Calculated properties

Calculations on As in dilute solid solution in SrNiGe3 (I4mm) with r²SCAN (remark: it replaces Ge) yield an E_sol at the solubility limit of 0.52 eV and a change in volume on solute incorporation of 1.1 Å³ per solute atom.
Calculations on V_Hf in HfSnO4 (Cmmm) with r²SCAN with HSE06 band edges yield a (4-/3-) transition level above the valence band of 2.19 eV and a (4-/3-) transition level below the conduction band of 1.92 eV.
With r²SCAN on a learned potential's paths, we obtain for La vacancy migration in perovskite LaLuO3 (ion charge: 3, path: the easiest) a migration energy barrier of 3.23 eV.
Calculations on the (110) face of L21 Pd2MnAl (outermost layer Pd2MnAl, subsurface Pd2MnAl) with r²SCAN yield a shift of the outer Mn atoms toward the vacuum, relative to the slab midplane of 0.11 angstrom, a shift of the outer Pd atoms toward the vacuum, relative to the slab midplane of -0.12 angstrom and a shift of the outer Al atoms toward the vacuum, relative to the slab midplane of -0.05 angstrom.